monoclinic Ca₂BO₃Cl [P2₁/c, No. 14] was studied in r²SCAN, where its electron mass (at 2° from the normal to the bc plane) equals 0.44 m_e and its electron mass (across that direction) equals 0.56 m_e.
Within r²SCAN+rVV10, monoclinic C₄H₅N₉Zn [P2₁/c, No. 14] is found to have an electron mass (along b) of 5.6 m_e, an electron mass (at 3° from a) of 6.6 m_e and an electron mass (at 3° from the normal to the ab plane) of 8.0 m_e.
Within r²SCAN+rVV10, triclinic C₂₀H₂₆N₄O₆S₂ [P1̄, No. 2] is found to have an electron mass (at 14° from b) of 0.49 m_e and an electron mass (at 15° from the normal to the bc plane) of 4.5 m_e.
Within r²SCAN+rVV10, orthorhombic InLiCs₂P₂ [Ibam, No. 72] is found to have an electron mass (along a) of 0.41 m_e, an electron mass (along c) of 0.57 m_e and an electron mass (along b) of 2.0 m_e.
Within r²SCAN+U, Mn2O(PO4) [Pnnm] is found to have an electron mass (along c) of 2.6 m_e, an electron mass (along a) of 4.3 m_e and an electron mass (along b) of 35 m_e.
Within r²SCAN+U, orthorhombic VTl₂F₆ [Immm, No. 71] is found to have an electron mass (along b) of 7.1 m_e, an electron mass (along c) of 8.4 m_e and an electron mass (along a) of 10 m_e.
Within r²SCAN+U, rhombohedral CrCoLa₂O₆ [R3̄, No. 148] is found to have an electron mass (in the ab plane) of 1.4 m_e and an electron mass (along c) of 1.6 m_e.
Within r²SCAN, monoclinic RbS₂AtO₈ [C2/m, No. 12] is found to have an electron mass (along b) of 0.96 m_e and an electron mass (at 7° from the normal to the ab plane) of 29 m_e.
Within r²SCAN+rVV10, C4H9ClN2 [C2/c] is found to have an electron mass (at 6° from the normal to the bc plane) of 3.5 m_e, an electron mass (at 6° from c) of 8.0 m_e and an electron mass (along b) of 14 m_e.
Within r²SCAN+rVV10, triclinic C₁₄H₁₈Br₂N₂ [P1, No. 1] is found to have an electron mass (at 4° from a) of 1.3 m_e, an electron mass (at 8° from the normal to the ac plane) of 5.3 m_e and an electron mass (at 4° from the normal to the ab plane) of 44 m_e.
Ca2AlVO6 [P21/c] was studied in r²SCAN, where its electron mass (along b) equals 1.7 m_e, its electron mass (at 13° from [10−1]) equals 1.8 m_e and its electron mass (at 22° from [101]) equals 1.9 m_e.
monoclinic C₇H₂ClF₃O₂ [P2₁/c, No. 14] was studied in r²SCAN+rVV10, where its electron mass (at 13° from a) equals 1.5 m_e, its electron mass (along b) equals 2.6 m_e and its electron mass (at 13° from the normal to the ab plane) equals 4.7 m_e.